Calculated properties

| Compound | Symmetry | Case | Functional | Result |
|---|---|---|---|---|
| AlFeLi₂O₄ | C222₁, #20 | - | r2SCAN+U | volume per atom 11 Å3/atom |
| Fe₂Ni₁₁O₁₄ | Pmma, #51 | - | HSE06 | calculated band-gap energy 2.2 eV |
| BiC₈Hf₄Sc₆ | P2₁/m, #11 | - | r²SCAN | net magnetic moment μ 0.0 μ_B/atom |
| Ge₂Ni₆Tm₃ | Im-3m, #229 | compare: mixture | BEEF-vdW | BEEF-vdW formation energy -0.595 eV per atom; BEEF-vdW ensemble standard deviation of the formation energy 0.057 eV per atom; ensemble error estimate for the energy with respect to the mixture of competing phases 29 meV atom⁻¹; fraction of ensemble samples in which its formation from the competing phases is energetically favourable 32 % |
| As₂Ba₃Cd₂S₂ | R-3m, #166 | - | QSGW | calculated band-gap energy 1.8 eV |
| Rb2(NO2)Br | Amm2 | - | derived from HSE06+D3, and from the study of self-trapping (r2SCAN, with the carrier's self-interaction removed), with any spin-orbit correction | calculated band gap (including any spin-orbit correction) minus the self-trapped hole level depth 1.32 eV |
| BiCaPd | Pnma, #62 | - | r²SCAN | net magnetic moment μ 0.0 μ_B/atom |
| RbLi2Bi3Se6 | C2/m | - | HSE06 | calculated band-gap energy 1.7 eV |
| GaGe₅Sr₁₀ | I422, #97 | - | r²SCAN | ΔHf -0.6 eV per atom |
| AlGaGeZr | I-4m2, #119 | - | RPA on RPBE's orbitals, for r2SCAN's lowest face | surface energy in the random phase approximation 1.06 J/m² |
| Ta2GeB3 | Cmcm | - | r²SCAN | bulk modulus B 228 GPa |
| La3BeAlO7 | P63 | - | HSE06 | calculated band-gap energy 6.1 eV |
| kesterite copper zinc germanium sulfide | - | - | r²SCAN | bulk modulus B 83 GPa |
| Mg₇Y₂ | R3m, #160 | - | r²SCAN | net magnetic moment μ 0.0 μ_B/atom |
| antiperovskite Mn3ZnN | Pm-3m | - | r²SCAN | bulk modulus B 132 GPa |
| ReAu11Bi6Sb12Te6 | P-3 | - | r²SCAN | modulus of rigidity (G) 22 GPa; tensile modulus 60 GPa |